Calculated properties

The (100) surface of MgTiAs2O8 in Cmm2 was studied in r2SCAN, where its IP equals 7.53 eV.
The (110) surface of LiCaPbInSe4 in Imma was studied in r2SCAN, where its IP equals 5.17 eV.
The (103) surface of CuAlSi2As4 in P-42c was studied in r2SCAN, where its IP equals 4.95 eV.
Within r2SCAN+D4, the (001) surface of Si3C2S2 in P42/nmc is found to have an IP of 5.21 eV.
The (010) surface of Mg2HgSe3 in Cc was studied in r2SCAN+rVV10, where its IP equals 6.32 eV.
The (311) surface of BaLa2O4 in Fd-3m was studied in r2SCAN, where its IP equals 3.43 eV.
Within r2SCAN+rVV10, the (114) surface of Cu2Be3Te4 in P-4m2 is found to have an IP of 5.02 eV.
Within r2SCAN, the (1 0 2) surface of AlBe2AgTe4 in No. 121 is found to have an IP of 5.37 eV.
Within r2SCAN, the (010) surface of CoFe2S3 in Imm2 is found to have an IP of 5.40 eV.
Within r2SCAN, the (1 0 0) surface of orthorhombic Mo3Sc2O12 is found to have an IP of 8.46 eV.
Within r2SCAN, the (1 1 0) surface of MgCa4S5 in No. 139 is found to have an IP of 5.09 eV.
Within r2SCAN, the (0 1 0) surface of SnGeSi2 in No. 24 is found to have an IP of 5.02 eV.
Within r2SCAN+U, the (0 1 1) surface of NbFeO4 in No. 14 is found to have an IP of 7.64 eV.
Within r2SCAN, the (110) surface of LaY(BO3)2 in P21/c is found to have an IP of 6.00 eV.
Within r2SCAN+rVV10, the (01-12) surface of Sn2MgTe3 in No. 164 is found to have an IP of 4.21 eV.
The (111) surface of cubic Sc2O3 in Ia-3 was studied in r2SCAN, where its IP equals 6.37 eV.
Within r2SCAN, the (0 1 0) surface of VCuF6 in No. 2 is found to have an IP of 7.43 eV.
The (11-20) surface of WB6O12 in No. 148 was studied in r2SCAN, where its IP equals 7.99 eV.
Within r2SCAN, the (11-20) surface of CdS in R3m is found to have an IP of 6.29 eV. When CdS (P63mc) is measured, the ionisation energy is 7.21 eV.
Within r2SCAN, the (1 0 0) surface of Ga3Ba3N5 in No. 15 is found to have an IP of 2.04 eV.
Within r2SCAN, the (0 1 1) surface of Re2Zn2O9 in No. 12 is found to have an IP of 7.24 eV.
Within r2SCAN+rVV10, the (1 1 0) surface of zinc-blende MgTe is found to have an IP of 6.11 eV.
The (01-12) surface of HfHgF6 in No. 148 was studied in r2SCAN, where its IP equals 9.59 eV.
The (1 0 0) surface of TaTlO3 in No. 14 was studied in r2SCAN, where its IP equals 5.70 eV.
Within r2SCAN+rVV10, the (001) surface of Ag2NOF7 in C2 is found to have an IP of 8.87 eV.
Within r2SCAN, the (0 0 1) surface of SiO2 in No. 5 is found to have an IP of 8.51 eV. When SiO2 (amorphous) is measured, the ionisation energy is 9.4 eV.
Within r2SCAN+rVV10, the (100) surface of α-MoO3 in Pnma is found to have an IP of 8.87 eV. In experiments on MoO3 (Pnma), the ionisation energy is 9.5 eV.
Within r2SCAN+rVV10, the (1 0 1) surface of SnONH in No. 62 is found to have an IP of 4.89 eV.
Within r2SCAN+U, the (1 1 0) surface of FeBiO3 in No. 33 is found to have an IP of 5.56 eV.
Within r2SCAN, the (1 1 2) surface of Ba3SiO5 in No. 140 is found to have an IP of 2.48 eV.
The (0001) surface of GeSbTe3 in R-3 was studied in r2SCAN+rVV10, where its IP equals 4.93 eV.
The (1 0 0) surface of Ag2SiS3 in No. 44 was studied in r2SCAN+rVV10, where its IP equals 5.74 eV.